Simulation summary

We ran r2SCAN+rVV10 on the reaction O-MoF5* + H2O → O-MoF4(OH)* + HF (co-reactant's ligand exchange; following O-H* + MoF6 → O-MoF5* + HF; the grafted Mo is bonded to one O and one OH of the surface) on amorphous InGaZnO4 with 6.9 OH/nm² (A = 1.16 nm² per surface cell) (remark: one patch of a glass that a learned potential made) and found that its interatomic distance of the newly created Mo-O bond in the reaction product is 2.22 angstrom and its interatomic distance of the newly created H-O bond in the reaction product is 0.96 angstrom.